Within MACE-MPA-0 (machine-learned potential), a neutral O vacancy (site 2 of 2) in SrLaAs2O8 [I-4] (24-atom cell, from the pure elements) is found to have a formation energy of -0.6 eV.
The S_{Sn}^{×} defect (next to 4 S and 2 Se) in TiSn3S6Se2 [C2] (24-atom supercell, referenced to the pure elements) was studied in r2SCAN, where its formation energy equals 2.5 eV.